First-principles data

| Formula | Symmetry | Case | Method | Remark | Result | measured |
|---|---|---|---|---|---|---|
| YInS3 | Pnma | - | r2SCAN | - | conduction-band effective mass 0.76 m0 | - |
| CsIrSe2 | P6_3/mmc | - | SOGGA11 | doubtful | ⟨ε_∞⟩ 10.36; static refractive index n(0) averaged over directions 3.219 | - |
| AgInGeTe3S | P1 | - | PBEsol | doubtful | conduction-band effective mass 0.49 m0 | - |
| ScPtNiZn | I-4m2 | - | PBEsol | - | electronic DOS in a window of about ±0.2 eV centered on the Fermi energy 0.377 states/eV per atom; average electron speed at the Fermi level 5.539 10⁵ m/s; G_H 56.36 GPa; Hill Young's modulus E_H 151.1 GPa; elastic stiffness coefficient c11 191.9 GPa; elastic stiffness coefficient c12 132.2 GPa | - |
| ordered Mg0.25Zn1.75SO | Cm | - | r2SCAN | - | conduction-band effective mass 0.21 m0 | - |
| MgAu2SiSSe3 | Cm | - | LDA | doubtful: the gap is so narrow that the bands may be inverted | harmonic average of the effective mass of holes over crystal directions 0.373 m0 | - |
| Ag2VPO6 | C2/m | at 6 GPa | PBEsol | - | ⟨ε_∞⟩ 5.626; static refractive index n(0) averaged over directions 2.372 | - |
| ScAgSe2 | P-42_1m | - | MS0 | - | calculated lowest direct bandgap 0.920 eV | - |
| IrPtGe | F-43m | - | WC | - | electronic DOS in a window of about ±0.2 eV centered on the Fermi energy 0.318 states/eV per atom; average electron speed at the Fermi level 9.773 10⁵ m/s | - |
| V4Rh4Zn3In | I4mm | - | r2SCAN | - | electronic DOS in a window of about ±0.4 eV centered on the Fermi energy 0.772 states/eV per atom; highest Gamma-point phonon wavenumber of the calculated cell 322.3 cm⁻¹ | - |
| AlGa2B2P5 | Imm2 | - | HSE06 | - | density 3.454 g cm⁻³; average nearest-neighbor distance 2.113 Å; lattice parameter a 3.564 Å; b 18.33 Å; lattice constant c 5.047 Å; mean separation ⟨d⟩ between aluminum and its 4 closest neighbors 2.331 Å | - |
| Mg2Rh3In | Cmmm | - | HSE06 | - | frequency of the lowest Γ-point optical mode (negative values denote imaginary frequencies) 90.75 cm⁻¹ | - |
| ordered PbS0.4Se0.2Te0.4 | C2/m | - | r2SCAN+rVV10 | doubtful: it includes the strain energy of another functional's geometry | enthalpy of formation -0.61 eV/atom | - |
| ordered In0.625Al0.375N | Cm | - | DSH | - | calculated electronic band gap 1.87 eV | - |
| La3YO | Pm-3m | at 2 GPa | AM05+SOC | - | electronic DOS in a window of about ±0.2 eV centered on the Fermi energy 0.858 states/eV per atom | - |
| NaCl-type magnesium selenide | - | +1.2% uniaxial strain along [001] | PET-OMAD-S (machine-learned potential) | - | volume 20.3 Å³/atom | - |
| PtAg3 | P4/mmm | - | r2SCAN | - | volume 16.6 Å³/atom | - |
| TiNb5Al2C4 | P3m1 | - | PBEsol | - | compression modulus 202 GPa | - |
| SrMg2Zn2 | I4/mmm | - | HSE06 | - | calculated electronic band gap 0.00 eV | - |
| Rh3Zn2Sb | P-3m1 | +2% uniaxial strain along [11-20] | PET-OMat-S (machine-learned potential) | - | volume 15.1 Å³/atom | - |
| ordered AuAlSe1.5S0.5 | P1 | - | PBEsol | doubtful | low-frequency dielectric constant 14.0 | - |
| CaPt3B2 | P6/mmm | - | MS-PBEl | - | volume 13.9 Å³/atom | - |
| LaNi3Si | P4mm | - | vdW-DF3-opt1 | - | volume 15.5 Å³/atom | - |
| IrWO5 | Amm2 | - | PBEsol | - | volume 12.9 Å³/atom | - |
| RhPdAg4 | Pmmm | - | r2SCAN | - | density 10.93 g cm⁻³; average nearest-neighbor distance 2.789 Å; lattice parameter a 2.789 Å; b 4.093 Å; lattice constant c 8.530 Å; mean bond length between the Rh site and its 12 nearest neighbours 2.838 Å | - |
| Sn5SiO12 | Cm | - | r2SCAN | - | volume 15.9 Å³/atom | - |
| ordered ZnAl0.25Ga0.75PO | P1 | - | HSE06 | doubtful: it includes the strain energy of another functional's geometry | enthalpy of mixing ΔH_mix from the Pca21 end members ZnGaPO and ZnAlPO 0.259 meV per atom | - |
| wurtzite BeO | P63mc | +2% uniaxial strain along [11-20], other dimensions held | HSE06 | - | calculated electronic band gap 9.27 eV | unstrained BeO (P63mc): band gap 10.4 eV |
| CaPdAgSi2 | I-4m2 | - | PET-OMAD-S (machine-learned potential) | - | elastic stiffness coefficient c44 49.04 GPa; Voigt-Reuss-Hill Poisson ratio ν_VRH 0.315; speed of sound (longitudinal, polycrystalline) 5.154 km s⁻¹; v_t (polycrystal) 2.681 km s⁻¹; Debye temperature from elastic wave velocities 343.0 K | - |
| ScBrI2 | Cm | - | HSE06+D3(BJ) | - | volume 40.0 Å³/atom | - |
| ordered ZnS0.6Se0.4 | Cm | - | PBE0 | - | volume 21.1 Å³/atom | - |
| manganese metagermanate ilmenite | - | - | PET-OMat-S (machine-learned potential) | without LO-TO splitting | highest-frequency Γ mode without LO–TO splitting 649 cm⁻¹ | - |